DFT results

With r2SCAN+rVV10, we obtain for polar orthorhombic (Pca21) ZrO2 with Sn on 6.25% of the cation sites (epitaxially strained to the (001) plane of the polar phase at 0% biaxial strain, in its own lowest-energy orientation, single Zr30Sn2O64 SQS) a mean Bader charge of Sn of 2.60 e, a mean Bader charge of Zr of 2.69 e and a mean Bader charge of O of -1.34 e.